Computed values

crystal	symmetry	system	functional	remark	net spin moment of the cell [μB]	largest spin moment on one atom [μB]
CsNa2H2F	Immm	neutral Na vacancy, 30-atom cell	DFT (LDA)	doubtful	0.000	0.000
hafnium vanadium fluoride (HfVF$_{6}$)	Fm-3m	Ti$_{V}$, 1/4 substitution	DFT-PBEsol	-	11	2.320